Calculated properties

monoclinic HfO2 (P21/c), W on Hf's site next to interstitial H, charge +1, spin 1, about C1 symmetry, nucleus: O with 1 W at 2.01 Å and 2 Hf at 2.07 to 2.16 Å, 2.01 Å from the atom with the most spin by HSE06 → principal component of A(¹⁷O) with the smallest absolute value 0.46 MHz, ¹⁷O HFC principal value Aii (second largest in magnitude) 4.18 MHz, ¹⁷O HFC principal value Aii (greatest in magnitude) -6.25 MHz, core correction A1c to the ¹⁷O Fermi-contact hyperfine coupling 2.06 MHz